Calculated properties

| Formula | System | Functional | Remark | Upper-bound log10 k(p→∞) at 200 °C, with k in s⁻¹ | Upper-bound log10 k(p→∞) at 300 °C, with k in s⁻¹ | Upper-bound log10 k(p→∞) at 400 °C, with k in s⁻¹ |
|---|---|---|---|---|---|---|
| gas-phase reaction Ti(NHMe)(OMe)3 → Ti(OMe)3 + NHMe | - | a collision-limit estimate on ωB97M-V//PBE0-D3(BJ) | not checked against measurements | -13.4 | -7.7 | -3.7 |
| gas-phase reaction Hf(NH2)(OMe)3 → Hf(OMe)3 + NH2 | - | a collision-limit estimate on CCSD(T)//PBE0-D3(BJ) | not checked against measurements | -28.7 | -20.5 | -14.8 |
| the gas-phase reaction Ni(OAc)2 → Ni(OAc) + OAc | - | a collision-limit estimate on r²SCAN-D4//PBE0-D3(BJ) | not checked against measurements; a ground state's spin is unsure | -25.9 | -18.1 | -12.6 |
| gas-phase reaction AlH3(thf) → AlH3 + THF | thf: tetrahydrofuran | a collision-limit estimate on PBE0-D3(BJ) | not checked against measurements | 5.4 | 7.4 | 8.8 |